Simulation summary

r2SCAN-D4//ωB97X-D3(BJ) gives the gas-phase protolysis Mo(N(CH3)2)4 + CH3OH → Mo(N(CH3)2)3(CH3O) + HN(CH3)2 (remark: the same calculation in ωB97M-V missed its lab check on activation energies) an activation enthalpy at 298 K (from separated reactants, singlet path) of 3.0 kJ/mol.

CCSD(T)//PBE0-D3(BJ) gives the gas-phase reaction OsCp2 + NH3 → OsCp(NH2) + CpH (remark: not checked against measurements; the saddle lies below the separated products; the barrier from the reactants' complex may be much higher) an activation enthalpy at 298 K (one step, from separated reactants) of 219.2 kJ/mol.

ωB97M(2)//PBE0-D3(BJ) gives the gas-phase reaction SnMe3(NiPr2) → SnHMe3 + iPrN=CMe2 (remark: not checked against measurements) an activation enthalpy at 298 K (one step) of 236.5 kJ/mol.

CCSD(T)//PBE0-D3(BJ) gives the gas-phase reaction MoCpEt(CO)3 + SiH4 → MoCpH(CO)3 + SiH3Et (remark: not checked against measurements; oxidative addition wasn't searched) an activation enthalpy at 298 K (one step, from separated reactants) of 275.9 kJ/mol.

r2SCAN-D4//PBE0-D3(BJ) predicts that the gas-phase reaction Hf(CH3O)(MeCp)2(CH3) → Hf(HCHO)(MeCp)2 + CH4 (remark: the same calculation in ωB97M-V missed its lab check on main-group barriers) has an activation enthalpy at 298 K (one step) of 140.7 kJ/mol.

r2SCAN-D4//ωB97X-D3(BJ) predicts that the protolytic elimination of H2 from SiH2Cl2 + N2H4 to form SiHCl2NHNH2 in the gas phase (remark: the same calculation in ωB97M-V missed its lab check on activation energies) has an activation enthalpy at 298 K (from separated reactants, singlet path) of 105.9 kJ/mol.

PBE0-D3(BJ) predicts that the gas-phase reaction Rh(C5Me5)(CO)2 + H2 → RhH(CO)2 + C5Me5H (remark: not checked against measurements; the saddle lies below the separated products; oxidative addition wasn't searched) has an activation enthalpy at 298 K (one step, from separated reactants) of 146.8 kJ/mol and an activation entropy at 298 K and 1 bar (one step, from separated reactants) of -111 J/(mol K).

PW6B95-D3(BJ)//ωB97X-D3(BJ) predicts that the gas-phase reaction WF6 + cyclo[CH2SiH2CH2SiH2] → W(CH2SiH2CH2SiH2F)F5 (second reactant: a molecular model of a carbosilane ring of two Si; surface modeled: a low-k organosilicate) (remark: not checked against measurements) has an activation enthalpy at 298 K (from separated reactants, singlet path) of 133.9 kJ/mol.

PW6B95-D3(BJ)//ωB97X-D3(BJ) predicts that the gas-phase reaction Ru(chd)(CO)2 + Si(OH)(CH3)(OSiH3)2 → RuH(OSi(CH3)(OSiH3)2)(chd)(CO)2 (second reactant: a molecular model of a silanol beside a methyl; surface modeled: a low-k organosilicate; chd: 1,3-cyclohexadiene) (remark: not checked against measurements; part of the path wasn't followed, so the barrier may be higher) has an activation enthalpy at 298 K (from separated reactants, singlet path) of 67.9 kJ/mol.

ωB97M(2)//PBE0-D3(BJ) gives the gas-phase reaction TiBr4 + H2S → TiBr3(SH) + HBr (remark: not checked against measurements; the barrier from the reactants' complex may be much higher) an activation enthalpy at 298 K (one step, from separated reactants) of 96.5 kJ/mol.

PBE0-D3(BJ)//ωB97X-D3(BJ) gives the gas-phase reaction Hf(CH3)2Cp2 + SiF(OH)(OSiH3)2 → Hf(OSiF(OSiH3)2)(CH3)2Cp + CpH (second reactant: a molecular model of a silanol beside a fluoride; surface modeled: silica) (remark: not checked against measurements; part of the path wasn't followed, so the barrier may be higher) an activation enthalpy at 298 K (from separated reactants, singlet path) of 48.1 kJ/mol.

CCSD(T)//PBE0-D3(BJ) predicts that the gas-phase reaction Sn(OtBu)2 → Sn(OH)(OtBu) + Me2C=CH2 (remark: not checked against measurements) has an activation enthalpy at 298 K (one step) of 245.5 kJ/mol.

PBE0-D3(BJ)//ωB97M-V predicts that the gas-phase reaction Ir(acac)(cod) + H2 → IrH(cod) + Hacac (acac: acetylacetonato, cod: 1,5-cyclooctadiene) (remark: not checked against measurements; the saddle lies below the separated products; oxidative addition wasn't searched) has an activation enthalpy at 298 K (one step, from separated reactants) of 100.3 kJ/mol.

r2SCAN-D4//PBE0-D3(BJ) predicts that the gas-phase reaction B(OEt)3 + HF → BF(OEt)2 + EtOH (remark: not checked against measurements; the barrier from the reactants' complex may be much higher) has an activation enthalpy at 298 K (one step, from separated reactants) of 55.2 kJ/mol.

r2SCAN-D4//PBE0-D3(BJ) gives the gas-phase reaction Ti(NHtBu)4 → Ti(NH2)(NHtBu)3 + Me2C=CH2 (remark: not checked against measurements) an activation enthalpy at 298 K (one step) of 249.8 kJ/mol.

PBE0-D3(BJ) predicts that the gas-phase reaction AsH2Ph → AsH + C6H6 (remark: not checked against measurements; the products need a change of spin) has an activation enthalpy at 298 K (one step) of 184.1 kJ/mol and an activation entropy at 298 K and 1 bar (one step) of 2 J/(mol K).